Computed values

GaInN₂ in Pc, No. 7, neutral V(Ga) defect (site 1 of 2), supercell of 32 atoms by MS0 => net μ_spin per cell 3.001 Bohr magnetons, max. atomic spin moment ms 0.498 Bohr magnetons
Al₈Cu₂Co₃ in Cmmm, No. 65, (110) surface, 19.6 Å thick film by LDA => electronic density of states near the Fermi level (within about 0.2 eV) 0.396 states/eV per atom
Ni₃Pt in R3̄m, No. 166 by r2SCAN+rVV10 => electronic density of states near the Fermi level (within about 0.2 eV) 0.873 states/eV per atom, Fermi-surface average of vF 3.853 10⁵ m/s, spin polarisation in the vicinity of the Fermi level -64.20 %, max. atomic spin moment ms 0.906 Bohr magnetons
GaAlNi₅Mn in Fmm2, No. 42 by r2SCAN (remark: doubtful: it includes the strain energy of another functional's geometry) => mixing energy relative to MnNi₅Ga₂ and MnNi₅Al₂ in the I4/mmm structure -2.787 meV atom⁻¹
Al₄Ga₃ZnCa₂ in P4̄m2, No. 115, Cu(Ga) defect (4-fold site), 1/12 substitution by LDA (remark: doubtful) => electronic density of states near the Fermi level (within about 0.4 eV) 0.245 states/eV per atom
Co₂Fe₆N, (101) thin film, film thickness ~8 Å, plane indexed on the ordered lattice by HSE06 => workfunction 4.68 eV
Tl₂Se₅ in C2/m, No. 12 by r2SCAN => formation energy from the elements -0.19 eV per atom
BiNiZr in Cmcm, No. 63 by HSE06+D3(BJ) => electronic density of states near the Fermi level (within about 0.2 eV) 0.442 states/eV per atom
NiFeCaSi₂ in I4̄m2, No. 119 by PBEsol => K0 122 GPa
W2MoVTe8 in P3m1 by r2SCAN+rVV10 => max. atomic spin moment ms 1.233 Bohr magnetons
Ga₃N₂P in P3m1, No. 156, (112̄0) surface, 5.1 Å thick film by HSE12 => ionization potential 5.85 eV
Ti₄HfTe₁₀ in P3̄m1, No. 164, As(Te) defect (site 5 of 5), 1/30 substitution by HSE06+D3(BJ) (remark: doubtful: it includes the strain energy of another functional's geometry) => substitutional energy 0.76 eV